DFT results

## Sr2MnFeO6 [P4/mmm], neutral Sr vacancy, 40-atom cell
PBEsol+DMFT results
long-time d-shell moment in the paramagnet (maximum over sites): 3.312 Bohr magnetons
max. instantaneous d moment: 3.527 Bohr magnetons

## chalcopyrite CuGaSe2, Ti substitutional on Cu (TiCu), 1 in every 8 substituted
PBEsol+DMFT results
long-time d-shell moment in the paramagnet (maximum over sites): 1.888 Bohr magnetons
max. instantaneous d moment: 2.135 Bohr magnetons

## WCoGe2Si2 [No. 123], neutral missing Ge atom (VGe), 24 atoms per supercell
PBEsol+DMFT results
long-time d-shell moment in the paramagnet (maximum over sites): 0.147 Bohr magnetons
max. instantaneous d moment: 1.371 Bohr magnetons

## HMnNiO3 [Cmc21]
PBEsol+DMFT results
long-time d-shell moment in the paramagnet (maximum over sites): 3.903 Bohr magnetons
max. instantaneous d moment: 3.982 Bohr magnetons